{"compound": "low-density amorphous InGaZnO4 (5.53 g/cm³)", "system": "O atom (bonded to 1 In and 2 Ga; 2.69 Å from the defect) at an O vacancy holding two H (charge 0; as two H on metals; the missing O was bonded to 2 In, 1 Ga and 1 Zn; nearest metals Ga at 1.7 Å, Zn at 2.1 Å, In at 2.5 Å, In at 2.8 Å and Ga at 2.9 Å)", "method": "r²SCAN", "remark": "such values missed their lab check; a learned potential made the glass", "¹⁷O C_Q [MHz]": 6.18, "η (EFG)": 0.51}